Calculations on the reaction O-Zr(C5H5)(NMe2)(OH)* + H2O → O-Zr(C5H5)(OH)2* + HNMe2 (co-reactant's ligand exchange; following O-H* + ZrCp(NMe2)3 → O-Zr(C5H5)(NMe2)2* + HNMe2 and then O-Zr(C5H5)(NMe2)2* + H2O → O-Zr(C5H5)(NMe2)(OH)* + HNMe2; the grafted Zr is bonded to one O of the surface) on α-cristobalite SiO2(101) with 4.9 single silanols per nm² (1.63 nm² cell) with RPBE//r2SCAN+rVV10 (remark: r2SCAN+rVV10 missed its lab check on barriers) yield an activation barrier, largest rise from a minimum to a saddle of 0.51 eV, an energy of the activated complex with the isolated reactants taken as zero of 0.27 eV, a backward barrier, taken as the largest minimum-to-saddle rise of 0.97 eV and an overall barrier for reaction and desorption, taken as the largest uphill energy difference from any earlier to any later state of 0.51 eV.

With HSE06-D3(BJ)//r2SCAN+rVV10, we obtain for the reaction C2H2(g) → C2H2* (addition to dangling bonds; one C atom bonds to each site) at the two atoms of one dimer (bare Ge and bare Ge) on Cl/Ge(001)-(2×1), Cl-covered everywhere but the reaction site (2.56 nm² simulation cell) (remark: r2SCAN+rVV10 missed its lab check on barriers) a ΔE‡ (from the adsorbed state) of 0.34 eV, a ΔE‡ measured from the infinitely separated reactants of -0.58 eV and a reverse reaction barrier of 1.71 eV.